[r2SCAN+rVV10] amorphous GeO2, reaction Ge-O + H2O → Ge-OH + H-O of one molecule with one Ge-O bond, at one 1.76 Å bond picked as typical, with the attacked Ge bonded to 4 O, and the leaving O to 2 Ge at an angle of 126° to the bond, in the product (remark: a learned potential made the glass; other bonds change too): Bader charge of the attacked Ge = 2.48 e, Bader charge of the leaving O = -1.23 e, Bader charge of the molecule's O = -1.32 e, Bader charge of the transferred H = 0.64 e
[r2SCAN+rVV10] amorphous-phase GeS2, reaction Ge-S + HF → Ge-F + H-S of one molecule with one Ge-S bond, one 2.26 Å bond taken as typical, in a 82° Ge–S–Ge linkage with 4 S on the attacked Ge and 2 Ge on the leaving-group S, reactant state with the molecule nearby (remark: a learned potential made the glass): Bader charge of the attacked Ge = 1.38 e, Bader charge of the leaving S = -0.69 e, Bader charge of the molecule's F = -0.80 e, Bader charge of the transferred H = 0.72 e